Computed values

| Compound | Space group | Method | Result |
|---|---|---|---|
| AuIn₂PuO₈ | C2/m, no. 12 | r²SCAN | magnitude of the Pu spin magnetic moment with spin-orbit coupling 0.94 Bohr magnetons |
| U₂Os₂Zn | Immm, no. 71 | r²SCAN | magnitude of the U spin magnetic moment with spin-orbit coupling 1.00 Bohr magnetons; magnitude of the Os spin magnetic moment with spin-orbit coupling 0.21 Bohr magnetons; net spin magnetic moment including spin–orbit interaction 2.05 μB per formula unit |
| CuMnIrO₆ | P-1, no. 2 | r2SCAN+U | magnitude of the Cu spin magnetic moment with spin-orbit coupling 0.67 Bohr magnetons; magnitude of the Mn spin magnetic moment with spin-orbit coupling 2.55 Bohr magnetons; magnitude of the Ir spin magnetic moment with spin-orbit coupling 0.87 Bohr magnetons |
| V2AuAl | I4/mmm | r²SCAN | magnitude of the V spin magnetic moment with spin-orbit coupling 1.55 Bohr magnetons |
| HfZrZn₄ | F-43m, no. 216 | r²SCAN | magnitude of the Hf spin magnetic moment with spin-orbit coupling 0.59 Bohr magnetons; magnitude of the Zr spin magnetic moment with spin-orbit coupling 0.73 Bohr magnetons; net spin magnetic moment including spin–orbit interaction 2.16 μB per formula unit |
| Ac₃Al₂TiO₉ | C2/m, no. 12 | r2SCAN+U | magnitude of the Ti spin magnetic moment with spin-orbit coupling 0.68 Bohr magnetons |
| Ca2NiIr | R3m | r2SCAN+rVV10 | magnitude of the Ni spin magnetic moment with spin-orbit coupling 0.22 Bohr magnetons |
| NaInNpCl₆ | P-31c, no. 163 | r2SCAN+U | magnitude of the Np spin magnetic moment with spin-orbit coupling 2.74 Bohr magnetons; net spin magnetic moment including spin–orbit interaction 2.87 μB per formula unit |
| Ir2FeGa | P4/mmm | r²SCAN | magnitude of the Ir spin magnetic moment with spin-orbit coupling 0.52 Bohr magnetons; magnitude of the Fe spin magnetic moment with spin-orbit coupling 3.37 Bohr magnetons; net spin magnetic moment including spin–orbit interaction 4.37 μB per formula unit |
| Rb₂AlPu₃O₁₂ | C2/m, no. 12 | r2SCAN+U | magnitude of the O spin magnetic moment with spin-orbit coupling 0.09 Bohr magnetons |
| Pu3Au4Zn2 | C2/m | r²SCAN | magnitude of the Pu spin magnetic moment with spin-orbit coupling 4.80 Bohr magnetons |
| Ti₂FeRhSb₂ | R3m, no. 160 | r²SCAN | magnitude of the Fe spin magnetic moment with spin-orbit coupling 1.93 Bohr magnetons |
| Rb₂Cu₂PuTe₄ | C2/m, no. 12 | r2SCAN+rVV10 | magnitude of the Pu spin magnetic moment with spin-orbit coupling 4.50 Bohr magnetons; net spin magnetic moment including spin–orbit interaction 4.21 μB per formula unit |
| Cs₂UOBr₅ | I4mm, no. 107 | r2SCAN+U | magnitude of the U spin magnetic moment with spin-orbit coupling 0.74 Bohr magnetons |
| NiRh₄Pt₃ | I4/mmm, no. 139 | r²SCAN | magnitude of the Ni spin magnetic moment with spin-orbit coupling 1.08 Bohr magnetons; magnitude of the Rh spin magnetic moment with spin-orbit coupling 0.51 Bohr magnetons; magnitude of the Pt spin magnetic moment with spin-orbit coupling 0.25 Bohr magnetons; net spin magnetic moment including spin–orbit interaction 3.72 μB per formula unit |
| Yb2O2Te | P-3m1 | r²SCAN | magnitude of the Yb spin magnetic moment with spin-orbit coupling 0.50 Bohr magnetons; net spin magnetic moment including spin–orbit interaction 1.10 μB per formula unit |
| TaFeZn | R-3m, no. 166 | r²SCAN | magnitude of the Fe spin magnetic moment with spin-orbit coupling 2.28 Bohr magnetons |
| Co₅Pt₇ | Cm, no. 8 | r²SCAN | magnitude of the Co spin magnetic moment with spin-orbit coupling 2.17 Bohr magnetons; net spin magnetic moment including spin–orbit interaction 12.43 μB per formula unit |
| La₂CeAu₂Zn₂Si₄ | Immm, no. 71 | r²SCAN | magnitude of the Ce spin magnetic moment with spin-orbit coupling 0.95 Bohr magnetons; net spin magnetic moment including spin–orbit interaction 1.12 μB per formula unit |
| UHSeBr | R3m | r2SCAN+rVV10 | magnitude of the U spin magnetic moment with spin-orbit coupling 1.55 Bohr magnetons; net spin magnetic moment including spin–orbit interaction 1.89 μB per formula unit |
| Ti₅CoSn₃ | P6₃/mcm, no. 193 | r²SCAN | magnitude of the Ti spin magnetic moment with spin-orbit coupling 0.23 Bohr magnetons; magnitude of the Co spin magnetic moment with spin-orbit coupling 1.67 Bohr magnetons; net spin magnetic moment including spin–orbit interaction 0.18 μB per formula unit |
| HgMnGeS3 | Cmcm | r²SCAN | magnitude of the Mn spin magnetic moment with spin-orbit coupling 3.53 Bohr magnetons |
| Rb₂BaOsO₄ | I-4, no. 82 | r²SCAN | magnitude of the Os spin magnetic moment with spin-orbit coupling 0.76 Bohr magnetons; net spin magnetic moment including spin–orbit interaction 1.91 μB per formula unit |
| KPuSe₄ | P4/nbm, no. 125 | r2SCAN+rVV10 | magnitude of the Pu spin magnetic moment with spin-orbit coupling 4.64 Bohr magnetons |
| MnNi2Au | P4/mmm | r²SCAN | magnitude of the Mn spin magnetic moment with spin-orbit coupling 3.86 Bohr magnetons; magnitude of the Ni spin magnetic moment with spin-orbit coupling 0.73 Bohr magnetons; net spin magnetic moment including spin–orbit interaction 5.30 μB per formula unit |
| La6InBi | P4/mmm | r²SCAN | magnitude of the La spin magnetic moment with spin-orbit coupling 0.25 Bohr magnetons; net spin magnetic moment including spin–orbit interaction 2.33 μB per formula unit |
| WMn4Al | F-43m | r²SCAN | magnitude of the Mn spin magnetic moment with spin-orbit coupling 2.01 Bohr magnetons |
| CuFeIrO6 | C2/c | r2SCAN+U | magnitude of the Cu spin magnetic moment with spin-orbit coupling 0.68 Bohr magnetons; magnitude of the Fe spin magnetic moment with spin-orbit coupling 3.43 Bohr magnetons; magnitude of the Ir spin magnetic moment with spin-orbit coupling 0.82 Bohr magnetons; magnitude of the O spin magnetic moment with spin-orbit coupling 0.19 Bohr magnetons |
| Cs₂NpF₆ | P-3m1, no. 164 | r²SCAN | magnitude of the Np spin magnetic moment with spin-orbit coupling 2.44 Bohr magnetons |
| Tl3BiNp2O9 | P-3m1 | r²SCAN | magnitude of the Np spin magnetic moment with spin-orbit coupling 0.98 Bohr magnetons |
| PbCeCu₂Cl₈ | P-1, no. 2 | r2SCAN+rVV10 | magnitude of the Ce spin magnetic moment with spin-orbit coupling 0.68 Bohr magnetons; magnitude of the Cu spin magnetic moment with spin-orbit coupling 0.25 Bohr magnetons |
| RbMnICl₆ | Cm, no. 8 | r2SCAN+U+rVV10 | magnitude of the Mn spin magnetic moment with spin-orbit coupling 3.23 Bohr magnetons; net spin magnetic moment including spin–orbit interaction 3.01 μB per formula unit |